Computed values

MACE-MPA-0 (machine-learned potential) gives InGa4AlN6 (P3m1) a formation enthalpy of -0.55 eV per atom.
DFT-PBE gives ScNbSiGe (Pmc2_1) (remark: doubtful: it includes the strain energy of another functional's geometry) a formation enthalpy of -0.61 eV per atom.
DFT (LDA) predicts that Ni4PtGe3 (Pm) has a formation enthalpy of -0.30 eV per atom.
SCAN predicts that Mg2CdCaS4 (Cm) (remark: doubtful: it includes the strain energy of another functional's geometry) has a formation enthalpy of -1.56 eV per atom.